TaNbRu2Co2Al2 [P-4m2], 1 + 1 superlattice by DFT (PBEsol) => density 9.838 g/cm³, mean distance to the nearest neighbour 2.604 Å, lattice constant a 4.256 Å, lattice constant c 6.038 Å, mean distance from Nb to its 8 nearest neighbours 2.612 Å, mean distance from Ta to its 8 nearest neighbours 2.606 Å